First-principles data

triclinic CaTeF6 (space group P1), gap: HSE06, wavelength: 589, thickness: 500; r2SCAN+rVV10 with independent particles and HSE06's gap, at long wavelengths; long-wave refractive index by independent particles 1.59; long-wave birefringence by independent particles 0.090
orthorhombic magnesium selenate (space group Cmmm); DFT-r2SCAN; formation energy -1.30 eV per atom [expt.: MgSeO4 (phase not stated): formation enthalpy -968.51 kJ/mol, or -1.673 eV/atom (298 K)]